A15-type V3Ge by AM05 -> electronic DOS in a window of about ±0.2 eV centered on the Fermi energy 1.511 states/eV per atom
V4MoHf (F-43m, No. 216) by HISS+SOC -> calculated band gap Eg 0.00 eV
RbO2Cl (Cmcm) by r²SCAN+D4 -> lowest zone-center optical phonon frequency (negative if imaginary) 27.68 cm⁻¹, average high-frequency dielectric constant 2.485, long-wavelength refractive index n∞ averaged over polarisation directions 1.577
AgSrO2 (C2/m, No. 12) by DFT-LDA -> V/N 14.6 Å³ per atom